Calculated properties

Q: What does HSE06 give for AlGaN2 (R-3m) (pressure: 3 GPa)?
A: The calculated minimum vertical band gap is 4.076 eV.

Task: estimate the r²SCAN result for NbAu3 (P4/mmm).
Answer: E_f -0.1 eV atom⁻¹